ScWN3 [R3c] was studied in r2SCAN meta-GGA, where its N-site V_zz equals -1.82 ×10²¹ V/m², its N quadrupolar asymmetry parameter η_Q equals 0.41, its magnitude of the N quadrupole coupling constant equals 0.902 MHz and its highest nuclear quadrupole resonance frequency of nitrogen equals 0.769 MHz. Within r2SCAN meta-GGA, Tl2Zn2Si8O19 [C2] is found to have a Tl-site V_zz of -4.66 ×10²¹ V/m², a Tl quadrupolar asymmetry parameter η_Q of 0.48, a Zn-site V_zz of -5.23 ×10²¹ V/m², a Zn quadrupolar asymmetry parameter η_Q of 0.63, a magnitude of the Zn quadrupole coupling constant of 15.4 MHz and a highest nuclear quadrupole resonance frequency of zinc of 4.35 MHz. Within r2SCAN meta-GGA, FrY₂F₇ [Cmmm, orthorhombic] is found to have a Fr-site V_zz of -22.7 ×10²¹ V/m², a Fr quadrupolar asymmetry parameter η_Q of 0.80, an Y-site V_zz of -3.50 ×10²¹ V/m² and an Y quadrupolar asymmetry parameter η_Q of 0.84. Within r2SCAN meta-GGA, K₄SnO₃ [Pbca, orthorhombic] is found to have a Sn-site V_zz of -16.6 ×10²¹ V/m² and a Sn quadrupolar asymmetry parameter η_Q of 0.04. Within r2SCAN+rVV10, Cs₂AsTe₃ [P2₁/c, monoclinic] is found to have an As-site V_zz of -13.3 ×10²¹ V/m², an As quadrupolar asymmetry parameter η_Q of 0.47, a magnitude of the As quadrupole coupling constant of 100 MHz and a highest nuclear quadrupole resonance frequency of arsenic of 51.9 MHz. LiCmCl4 [I41/a] was studied in r2SCAN meta-GGA, where its Li-site V_zz equals 0.086 ×10²¹ V/m², its Li quadrupolar asymmetry parameter η_Q equals 0.00, its magnitude of the Li quadrupole coupling constant equals 0.084 MHz, its highest nuclear quadrupole resonance frequency of lithium equals 0.042 MHz, its Cl-site V_zz equals -6.14 ×10²¹ V/m² and its Cl quadrupolar asymmetry parameter η_Q equals 0.44. Cs₃Ca₂SnCl₉ [P3̄m1, trigonal] was studied in r2SCAN+rVV10, where its Ca-site V_zz equals 0.056 ×10²¹ V/m², its Ca quadrupolar asymmetry parameter η_Q equals 0.00, its magnitude of the Ca quadrupole coupling constant equals 0.056 MHz, its highest nuclear quadrupole resonance frequency of calcium equals 0.012 MHz, its Sn-site V_zz equals -0.20 ×10²¹ V/m² and its Sn quadrupolar asymmetry parameter η_Q equals 0.00. Rh₂CuAl₃ [Cmmm, orthorhombic] was studied in r2SCAN meta-GGA, where its Rh-site V_zz equals -2.01 ×10²¹ V/m², its Rh quadrupolar asymmetry parameter η_Q equals 0.76, its Cu-site V_zz equals 1.35 ×10²¹ V/m², its Cu quadrupolar asymmetry parameter η_Q equals 0.12, its magnitude of the Cu quadrupole coupling constant equals 7.19 MHz and its highest nuclear quadrupole resonance frequency of copper equals 3.60 MHz.